First-principles data

GW (G0W0 from r2SCAN) predicts that Cd3Zn4Se7 (R3m) has a calculated band gap of 1.76 eV.
DFT-r2SCAN predicts that tetragonal intermetallic Ti2ZnSn (P4/mmm, #123) has an energy of formation of -0.33 eV per atom.
DFT-HSE06 gives orthorhombic TiNbGe2Si2 (F222, #22) a density of states within about 0.2 eV of the Fermi level of 0.216 states/eV per atom.
Stillinger-Weber (force field) predicts that rhombohedral Hg2Zn3S5 (mercury zinc sulfide) (R3m, #160) (uniaxial strain ∥ [11-20]: -1%) has an energy relative to the unstrained cell of 0.585 meV/atom and a uniaxial stress, positive in tension of -0.817 GPa.
DFT-HSE06 gives rhombohedral AlBP2 (R3m, #160) (uniaxial strain ∥ [0001]: -1%) a calculated smallest direct gap of 2.378 eV.
DFT (LDA) predicts that orthorhombic intermetallic VWIrAu (Pmmm, #47) has a density of states within about 0.2 eV of the Fermi level of 0.686 states/eV per atom and a mean Fermi velocity of 3.930 10⁵ m/s.
DFT-r2SCAN gives hexagonal intermetallic LaNi2Al3 (P6/mmm, #191) a density of 5.557 g/cm³, a mean distance to the nearest neighbour of 2.637 Å, a lattice constant a of 5.371 Å, a lattice constant c of 4.034 Å and a mean distance from the Ni site to its 6 nearest neighbours of 2.544 Å.
rVV10 predicts that rhombohedral ZnGeSe3 (R-3, #148) has a volume of 23.7 Å³ per atom.
DFT-HSE06 predicts that rhombohedral GdRbS2 (gadolinium rubidium sulfide) (R-3m, #166) has a net moment of 1.75 μB per atom.
DFT-PBEsol gives trigonal CsLiZnO2 (cesium lithium zinc oxide) (P3m1, #156) a lowest optical phonon at the zone centre (negative if imaginary) of 61.96 cm⁻¹, a mean electronic relative permittivity of 4.309 and a long-wavelength refractive index (mean over directions) of 2.076.
DFT-r2SCAN gives monoclinic NaGaGeSe2S2 (C2, #5) a mean electronic relative permittivity of 4.953 and a long-wavelength refractive index (mean over directions) of 2.226.
HSE06+D3(BJ) predicts that tetragonal Nb3Te2 (niobium telluride) (I4/mmm, #139) (biaxially strained by +2% in the (001) plane, cell otherwise fixed) (remark: doubtful) has an energy relative to the unstrained cell of 18.12 meV/atom.
DFT-PBEsol predicts that rhombohedral intermetallic MnCo2Zn4 (R-3m, #166) has a transverse speed of sound in a polycrystal of 2.425 km/s and an elastic Debye temperature of 352.7 K.
DFT-HSE06 predicts that tetragonal TiCuGeSi (P4/nmm, #129) (remark: without LO-TO splitting) has a top optical phonon of 342 cm⁻¹.
SevenNet-l3i5 (machine-learned potential) gives orthorhombic NaAg2Cl3 (sodium silver chloride) (Immm, #71) a lowest optical phonon at the zone centre (negative if imaginary) of -79.81 cm⁻¹.
rMS-RPBEl gives monoclinic Sr2ZrTiO6 (strontium zirconium titanium oxide) (C2/m, #12) a calculated band gap of 2.86 eV.
r2SCAN+rVV10 predicts that tetragonal Ta3Si (tantalum silicide) (I4/mmm, #139) (remark: doubtful: it includes the strain energy of another functional's geometry) has an energy of formation of -0.10 eV per atom. Experimentally, Ta3Si (P42/n) has a formation enthalpy of -37 kcal/mol, or -0.401 eV/atom (298 K).
r2SCAN-L predicts that orthorhombic Lu2ZnSb (lutetium zinc antimonide) (Amm2, #38) has a volume of 23.6 Å³ per atom.
DFT-PBEsol gives orthorhombic cobalt monosilicide (CoSi) (Immm, #71) an energy of formation of -0.55 eV per atom. As measured, CoSi (FeSi type, P213) has a formation enthalpy of -0.52 eV/atom.
DFT-r2SCAN predicts that trigonal Lu2In3Ga3N8 (lutetium indium gallium nitride) (P3m1, #156) (with the lattice vectors of Sc2In3Ga3N8) (remark: without LO-TO splitting) has a top optical phonon of 737 cm⁻¹.
PET-OMat-S (machine-learned potential) gives tetragonal intermetallic Ti5Ir (P4/mmm, #123) (remark: without LO-TO splitting) a top optical phonon of 307 cm⁻¹.
DFT-PBEsol predicts that Cu2AuIn2 (P3m1) has a lowest optical phonon at the zone centre (negative if imaginary) of 61.48 cm⁻¹, a resistivity from phonons at 300 K (in the basal plane) of 6.774 μΩ cm, a resistivity from phonons at 300 K (along c) of 11.18 μΩ cm, an electron-phonon coupling constant λ of 0.309 and an electrons' mean free path at 300 K of 15.52 nm.
PET-MAD-S 1.6 (machine-learned potential) gives SrAuSb (P-6m2) (remark: without LO-TO splitting) a top optical phonon of 152 cm⁻¹.
r2SCAN+rVV10 gives rhombohedral Cr3N2 (chromium nitride) (R-3m, #166) (uniaxial strain ∥ [1-100]: -0.8%) a calculated band gap of 0.00 eV.